Calculated properties

## Pd2Ca8Sb [C2/m, monoclinic]
r2SCAN meta-GGA results
absorption cross section per particle volume (C_abs/V) for a small sphere immersed in water, 400 to 700 nm: 34 μm²/μm³
absorption cross section per particle volume (C_abs/V) for a small sphere immersed in water, 700 to 1350 nm: 7.4 μm²/μm³

## AlZn4Pt3Sr2 [P-4m2, tetragonal]
r2SCAN meta-GGA results
absorption cross section per particle volume (C_abs/V) for a small sphere immersed in water, 400 to 700 nm: 22 μm²/μm³
absorption cross section per particle volume (C_abs/V) for a small sphere immersed in water, 700 to 1350 nm: 5.4 μm²/μm³

## AgPd4Se [P21/m, monoclinic]
r2SCAN meta-GGA results
absorption cross section per particle volume (C_abs/V) for a small sphere immersed in water, 400 to 700 nm: 18 μm²/μm³
absorption cross section per particle volume (C_abs/V) for a small sphere immersed in water, 700 to 1350 nm: 4.8 μm²/μm³

## Al4Ga2NiY [P4/mmm, tetragonal]
r2SCAN meta-GGA results
absorption cross section per particle volume (C_abs/V) for a small sphere immersed in water, 400 to 700 nm: 11 μm²/μm³
absorption cross section per particle volume (C_abs/V) for a small sphere immersed in water, 700 to 1350 nm: 5.2 μm²/μm³

## AlMo2Sc [F-43m, cubic]
r2SCAN meta-GGA results
absorption cross section per particle volume (C_abs/V) for a small sphere immersed in water, 400 to 700 nm: 11 μm²/μm³
absorption cross section per particle volume (C_abs/V) for a small sphere immersed in water, 700 to 1350 nm: 4.1 μm²/μm³

## PtScSr [P4/nmm, tetragonal]
r2SCAN meta-GGA results
absorption cross section per particle volume (C_abs/V) for a small sphere immersed in water, 400 to 700 nm: 29 μm²/μm³
absorption cross section per particle volume (C_abs/V) for a small sphere immersed in water, 700 to 1350 nm: 6.4 μm²/μm³

## Pt2ZrCa [P4/mmm, tetragonal]
r2SCAN meta-GGA results
absorption cross section per particle volume (C_abs/V) for a small sphere immersed in water, 400 to 700 nm: 25 μm²/μm³
absorption cross section per particle volume (C_abs/V) for a small sphere immersed in water, 700 to 1350 nm: 5.7 μm²/μm³

## PdIr5Mo2 [Amm2, orthorhombic]
r2SCAN meta-GGA results
absorption cross section per particle volume (C_abs/V) for a small sphere immersed in water, 400 to 700 nm: 6.3 μm²/μm³
absorption cross section per particle volume (C_abs/V) for a small sphere immersed in water, 700 to 1350 nm: 3.1 μm²/μm³

## hP6-tungsten diboride
r2SCAN meta-GGA results
absorption cross section per particle volume (C_abs/V) for a small sphere immersed in water, 400 to 700 nm: 12 μm²/μm³
absorption cross section per particle volume (C_abs/V) for a small sphere immersed in water, 700 to 1350 nm: 4.4 μm²/μm³

## BiSn3 [P4/mmm, tetragonal]
r²SCAN+rVV10 results
absorption cross section per particle volume (C_abs/V) for a small sphere immersed in water, 400 to 700 nm: 3.5 μm²/μm³
absorption cross section per particle volume (C_abs/V) for a small sphere immersed in water, 700 to 1350 nm: 0.74 μm²/μm³

## InPd3Sr2Sb4 [P-4m2, tetragonal]
r²SCAN+rVV10 results
absorption cross section per particle volume (C_abs/V) for a small sphere immersed in water, 400 to 700 nm: 17 μm²/μm³
absorption cross section per particle volume (C_abs/V) for a small sphere immersed in water, 700 to 1350 nm: 8.3 μm²/μm³

## PdAg2Au6 [C2/m]
r2SCAN meta-GGA results
absorption cross section per particle volume (C_abs/V) for a small sphere immersed in water, 400 to 700 nm: 27 μm²/μm³
absorption cross section per particle volume (C_abs/V) for a small sphere immersed in water, 700 to 1350 nm: 4.1 μm²/μm³

## Sc4AuZn3 [P4/mmm]
r2SCAN meta-GGA results
absorption cross section per particle volume (C_abs/V) for a small sphere immersed in water, 400 to 700 nm: 19 μm²/μm³
absorption cross section per particle volume (C_abs/V) for a small sphere immersed in water, 700 to 1350 nm: 8.1 μm²/μm³

## IrNi3Ca2Sb4 [P-4m2, tetragonal]
r2SCAN meta-GGA results
absorption cross section per particle volume (C_abs/V) for a small sphere immersed in water, 400 to 700 nm: 22 μm²/μm³
absorption cross section per particle volume (C_abs/V) for a small sphere immersed in water, 700 to 1350 nm: 7.2 μm²/μm³

## Mg5Au3 [I4/mcm]
r2SCAN meta-GGA results
absorption cross section per particle volume (C_abs/V) for a small sphere immersed in water, 400 to 700 nm: 12 μm²/μm³
absorption cross section per particle volume (C_abs/V) for a small sphere immersed in water, 700 to 1350 nm: 1.7 μm²/μm³

## GaInAu [F-43m, cubic]
r2SCAN meta-GGA results
absorption cross section per particle volume (C_abs/V) for a small sphere immersed in water, 400 to 700 nm: 8.1 μm²/μm³
absorption cross section per particle volume (C_abs/V) for a small sphere immersed in water, 700 to 1350 nm: 4.3 μm²/μm³

## BeRu2V [P4/mmm, tetragonal]
r2SCAN meta-GGA results
absorption cross section per particle volume (C_abs/V) for a small sphere immersed in water, 400 to 700 nm: 6.6 μm²/μm³
absorption cross section per particle volume (C_abs/V) for a small sphere immersed in water, 700 to 1350 nm: 3.5 μm²/μm³

## SrCd2 [Imma]
r2SCAN meta-GGA results
absorption cross section per particle volume (C_abs/V) for a small sphere immersed in water, 400 to 700 nm: 26 μm²/μm³
absorption cross section per particle volume (C_abs/V) for a small sphere immersed in water, 700 to 1350 nm: 5.3 μm²/μm³

## Pd3PtCu2 [Cmmm]
r2SCAN meta-GGA results
absorption cross section per particle volume (C_abs/V) for a small sphere immersed in water, 400 to 700 nm: 17 μm²/μm³
absorption cross section per particle volume (C_abs/V) for a small sphere immersed in water, 700 to 1350 nm: 3.0 μm²/μm³

## PdPtSn2 [P21/m]
r2SCAN meta-GGA results
absorption cross section per particle volume (C_abs/V) for a small sphere immersed in water, 400 to 700 nm: 16 μm²/μm³
absorption cross section per particle volume (C_abs/V) for a small sphere immersed in water, 700 to 1350 nm: 3.9 μm²/μm³

## Bi4CuPd15 [P4/mmm, tetragonal]
r2SCAN meta-GGA results
absorption cross section per particle volume (C_abs/V) for a small sphere immersed in water, 400 to 700 nm: 12 μm²/μm³
absorption cross section per particle volume (C_abs/V) for a small sphere immersed in water, 700 to 1350 nm: 3.4 μm²/μm³

## Rh5TiHf4 [P4/mmm, tetragonal]
r2SCAN meta-GGA results
absorption cross section per particle volume (C_abs/V) for a small sphere immersed in water, 400 to 700 nm: 18 μm²/μm³
absorption cross section per particle volume (C_abs/V) for a small sphere immersed in water, 700 to 1350 nm: 7.1 μm²/μm³

## ScHfCo2 [Fm-3m]
r2SCAN meta-GGA results
absorption cross section per particle volume (C_abs/V) for a small sphere immersed in water, 400 to 700 nm: 10 μm²/μm³
absorption cross section per particle volume (C_abs/V) for a small sphere immersed in water, 700 to 1350 nm: 8.1 μm²/μm³

## Rh3V2Mg [P4/mmm, tetragonal]
r2SCAN meta-GGA results
absorption cross section per particle volume (C_abs/V) for a small sphere immersed in water, 400 to 700 nm: 11 μm²/μm³
absorption cross section per particle volume (C_abs/V) for a small sphere immersed in water, 700 to 1350 nm: 3.6 μm²/μm³

## Ni2AuAl3 [P4/mmm]
r2SCAN meta-GGA results
absorption cross section per particle volume (C_abs/V) for a small sphere immersed in water, 400 to 700 nm: 17 μm²/μm³
absorption cross section per particle volume (C_abs/V) for a small sphere immersed in water, 700 to 1350 nm: 7.4 μm²/μm³

## Rh3NdB2 [P6/mmm, hexagonal]
r2SCAN meta-GGA results
absorption cross section per particle volume (C_abs/V) for a small sphere immersed in water, 400 to 700 nm: 17 μm²/μm³
absorption cross section per particle volume (C_abs/V) for a small sphere immersed in water, 700 to 1350 nm: 3.9 μm²/μm³

## Ga2Ir2MgLa [P-3m1, trigonal]
r2SCAN meta-GGA results
absorption cross section per particle volume (C_abs/V) for a small sphere immersed in water, 400 to 700 nm: 17 μm²/μm³
absorption cross section per particle volume (C_abs/V) for a small sphere immersed in water, 700 to 1350 nm: 5.4 μm²/μm³

## Ir4La2LiGe3 [P-4m2, tetragonal]
r2SCAN meta-GGA results
absorption cross section per particle volume (C_abs/V) for a small sphere immersed in water, 400 to 700 nm: 13 μm²/μm³
absorption cross section per particle volume (C_abs/V) for a small sphere immersed in water, 700 to 1350 nm: 5.2 μm²/μm³

## Ga2Au5Sr2 [P4/mmm, tetragonal]
r2SCAN meta-GGA results
absorption cross section per particle volume (C_abs/V) for a small sphere immersed in water, 400 to 700 nm: 22 μm²/μm³
absorption cross section per particle volume (C_abs/V) for a small sphere immersed in water, 700 to 1350 nm: 3.8 μm²/μm³

## Mo3W2Nb2 [C2/m, monoclinic]
r2SCAN meta-GGA results
absorption cross section per particle volume (C_abs/V) for a small sphere immersed in water, 400 to 700 nm: 11 μm²/μm³
absorption cross section per particle volume (C_abs/V) for a small sphere immersed in water, 700 to 1350 nm: 4.0 μm²/μm³

## InAg3Sr2Sb4 [P-4m2, tetragonal]
r²SCAN+rVV10 results
absorption cross section per particle volume (C_abs/V) for a small sphere immersed in water, 400 to 700 nm: 14 μm²/μm³
absorption cross section per particle volume (C_abs/V) for a small sphere immersed in water, 700 to 1350 nm: 8.2 μm²/μm³

## Zn3Au2Pu [P6/mmm, hexagonal]
r2SCAN meta-GGA results
absorption cross section per particle volume (C_abs/V) for a small sphere immersed in water, 400 to 700 nm: 22 μm²/μm³
absorption cross section per particle volume (C_abs/V) for a small sphere immersed in water, 700 to 1350 nm: 4.2 μm²/μm³